| Formula | Space group | Theory | Result |
|---|---|---|---|
| antiperovskite Ca3GeN | - | r2SCAN | density 3.12 g/cm³; energy above competing phases -2 meV/atom; cohesive energy 3.86 eV/atom; states at Fermi level 0.58 per eV per atom |
| Rb2CrO3 | C2/c | r2SCAN with the gap of HSE06, with independent particles | film's extinction coefficient k at 365 nm 0.01; film's refractive index n at 365 nm 1.96 |
| (121) orthorhombic HoCrO3 surface | - | r2SCAN | surface energy 1.75 J/m² |
| BeZnSi2As4 | I-4 | phonons at Γ and the response to a field (r2SCAN) | static permittivity, as AMSET was given it 11.6; polar phonon's effective energy 43 meV |